formula  space group  system  theory  electronic density of states near the Fermi level (within about 0.2 eV) [states/eV per atom]
Rh3Ru5  P2/m  under 4 GPa pressure  GGA-PBEsol  0.953
NbPdTe4  Cm  -  r2SCAN+rVV10  0.551
PdNi3Au3In3  P3m1  biaxially strained by -2.4% in the (0001) plane  AM05  0.527
Y2TaCo2  Immm  -  r²SCAN  0.861